formula  case  method  remark  result
beta-gallium oxide  F–Li complex (FO–LiGa), charge +2, spin 3/2, on the Ga site with 4 O at a mean 1.84 Å and the O site with 4 Ga at a mean 2.01 Å, about Cs symmetry, nucleus: O with 1 Li at 1.89 Å and 2 Ga at 1.89 to 2.02 Å, 2.99 Å from the atom with the most spin, mean of 2 alike  HSE06  the ground state is unsure  isotropic hyperfine interaction with the oxygen-17 nucleus -20.2 MHz; A_dip(¹⁷O) (A∥ = A_iso + 2A_dip) -41.8 MHz; ¹⁷O NQCC -12.4 MHz; quadrupole asymmetry parameter 0.50; spin-up minus spin-down electron count in the atom's Voronoi cell 0.821 electrons; s-projected spin magnetization within the atom's PAW sphere 0.013 electrons
monoclinic zirconia  C–Ga complex (CO–GaZr), charge +2, spin 1/2, on the O site with 3 Zr at a mean 2.09 Å, about C1 symmetry, nucleus: O with 1 Ga at 1.93 Å and 3 Zr at 2.14 to 2.29 Å, 3.07 Å from the atom with the most spin  r²SCAN on HSE06 geometries  in a test radical the isotropic part was over 25% off the all-electron value  isotropic hyperfine interaction with the oxygen-17 nucleus -12.1 MHz; A_dip(¹⁷O) (A∥ = A_iso + 2A_dip) -2.60 MHz
monoclinic hafnium oxide  Sc–Sn complex (ScHf–SnHf), charge 0, spin 1/2, about C1 symmetry, nucleus: O with 3 Hf at 2.03 to 2.16 Å, 2.78 Å from the atom with the most spin  HSE06  -  isotropic hyperfine interaction with the oxygen-17 nucleus -7.83 MHz; A_dip(¹⁷O) (A∥ = A_iso + 2A_dip) -8.43 MHz; ¹⁷O NQCC -1.18 MHz; quadrupole asymmetry parameter 0.55; spin-up minus spin-down electron count in the atom's Voronoi cell 0.047 electrons; s-projected spin magnetization within the atom's PAW sphere 0.001 electrons
V_As near the interface of coherently strained In0.5Al0.5As on In0.5Ga0.5As(001)  2.2 Å into the In0.5Al0.5As from interface 1, at a site bonded to 2 Al + 2 In  TASK  one site in one model; the same calculation in HSE06 missed its lab check  effective correlation energy U (negative for negative-U behavior), charge state +2 -0.52 eV; effective correlation energy U (negative for negative-U behavior), charge state +1 1.60 eV; effective correlation energy U (negative for negative-U behavior), charge state 0 -0.24 eV
an adatom of Au on free-standing monolayer WSe2 (2H) under 2% biaxial compression  -  r²SCAN+rVV10  not checked against measurements  neutral-state formation energy with face-centred cubic gold as the reference phase 2.87 eV
TS geometry for migration of atomic oxygen into Cu(111)  the most weakly bound atom of an adsorbed layer of 5.9 O atoms/nm² (3 per cell), with the others left on the surface, between its most stable site on the surface and that up to 2.15 Å deep  rev-vdW-DF2  the saddle leads to a state with another adatom moved  largest O-induced displacement of a host atom (all O atoms in the cell combined) 1.57 Å; host-lattice strain energy per cell due to all O atoms 1.98 eV
amorphous InGaZnO_x (In/Ga/Zn molar ratio 10/1/1)  In atom (bonded to 6 O; 3.49 Å from the defect) at an O vacancy holding two H (charge +2; as one H on metal and a hydroxyl; the missing O was bonded to 2 Ga and 1 Zn; nearest metals Ga at 1.8 Å, Zn at 1.9 Å, Ga at 2.8 Å, Ga at 3.2 Å and In at 3.5 Å)  HSE06 on r²SCAN geometries  such values missed their lab check, which had only other elements; a learned potential made the glass  ¹¹⁵In quadrupolar coupling constant C_Q -270 MHz
hydrogen–nitrogen-vacancy complex in the vicinity of the Si(001)–Si2N2O interface  0.2 Å into the Si from interface 1  r2SCAN  one site in one model; the defect moves or rebonds away from this site; includes a wider rearrangement of the stack; not checked against measurements  Eb (>0 bound) vs. interstitial H at 4.5 Å in a-Si2N2O, EF = E_VBM(Si) -0.47 eV; H binding energy (positive if bound) relative to interstitial H 4.5 Å into amorphous Si2N2O, Fermi level at mid-gap of Si 0.25 eV; hydrogen binding energy relative to the interstitial 4.5 Å inside amorphous Si2N2O, with the Fermi level at the silicon conduction band minimum (positive if bound) 0.41 eV
α-cristobalite SiO2(101) with 4.9 single silanols per nm²  band of the Si-O stretch of OH bonded to Hf and Si (mixed with the torsion of OH bonded to Si; 2 modes per cell) at the reacting site before the step Hf-O-H* + Ti(OMe)4 → Hf-O-Ti(OMe)3* + MeOH (earlier: HfCl4 binds at O-H and loses Cl as HCl, then H2O replaces the grafted group's Cl with OH, releasing HCl (three times)), 1.6 nm² cell  PBEsol  not checked against measurements; rough, from few k-points  infrared intensity per cell, sum of the two in-plane polarizations 270 km/mol
titanium-doped HfO2 in the polar Pca2_1 phase, Ti on 12.5% of cation sites  (111) film at 0% biaxial strain, one quasi-random Hf28Ti4O64 cell, uniform polarization reversal with the polar and spacer layers swapping roles  r2SCAN  the same calculation in r2SCAN+rVV10 missed its lab check; real films switch at far lower fields  forward-switching intrinsic Ec, from the steepest gradient of the energy–polarization path 6.7 MV/cm; Ec,int from the path's maximum slope, backward direction 6.3 MV/cm
amorphous InGaZnO_x (In/Ga/Zn molar ratio 5/1/6)  H atom (neighbours Zn at 1.62 Å (which has 3 O), Zn at 1.81 Å (4 O), Zn at 1.90 Å (4 O); nearest O at 2.30 and 2.56 Å) at an O vacancy with one H 4.0 Å away (charge 0; as H on metal; the missing O was bonded to 4 Zn; the metals nearest to the vacant site are Zn at 1.7 Å, Zn at 1.9 Å, Zn at 2.0 Å, In at 2.5 Å and Zn at 3.2 Å)  r2SCAN  a learned potential made the glass; it may ionize in a larger cell; this form is never the stable one in HSE06  s-projected atomic spin population (PAW sphere) 0.007 electrons
clean TiN(100) surface  C atom (bonded to 3 H and N; one of 8 alike) of intact adsorbed Hf(NMe2)4, coverage 0.86 per nm²  r²SCAN ΔSCF on r²SCAN+rVV10 geometries  not checked against measurements  initial-state part of the C 1s shift (relative to C bonded to 3 H and N in gaseous Hf(NMe2)4, a mean over 8 such atoms, after adding the adsorbate-free surface's work function) 0.41 eV
gaseous Al(NMe2)2  name: bis(dimethylamido)aluminium  binary-encounter-Bethe (BEB) theory on G0W0 levels//ωB97X-D3(BJ)  this method missed its lab check  peak electron-impact TICS 20.9 Å²
bare θ-TaN(0001), ending in Ta  ordered monolayer of the thiol C6H6S (R-SH → RS* + ½ H2, R = phenyl), 4.48 molecules per nm², 2 per cell  r²SCAN+rVV10 on rev-vdW-DF2 geometries  not checked against measurements  Φ_bare 5.24 eV
gas-phase reaction Ir(C5Me5)(C2H4)2 → Ir(C2H4)2 + C5Me5  -  a collision-limit estimate on CCSD(T)//PBE0-D3(BJ)  not checked against measurements  common logarithm of an upper bound on the high-pressure-limit rate constant in s⁻¹ at 200 °C -21.8; common logarithm of an upper bound on the high-pressure-limit rate constant in s⁻¹ at 300 °C -14.5; common logarithm of an upper bound on the high-pressure-limit rate constant in s⁻¹ at 400 °C -9.3
non-crystalline Ga-Zn oxide of metal composition Ga:Zn = 5:1  O atom (bonded to 3 Ga; 3.08 Å from the defect) at interstitial H (charge -1; as H on metal; nearest metals Ga at 1.6 Å, Ga at 2.1 Å, Ga at 2.5 Å, Ga at 3.0 Å and Ga at 3.7 Å)  r2SCAN  not checked against measurements; a learned potential made the glass; usually not the lowest form at this charge; includes a lasting rearrangement of the glass; without the cell's charged background, about 0.2 eV higher per unit of positive charge; with the core hole its sign may differ  initial-state O 1s core-level binding energy shift relative to the O average in the defect-free film 0.29 eV; defect-induced initial-state shift in the O 1s binding energy of the same atom -0.11 eV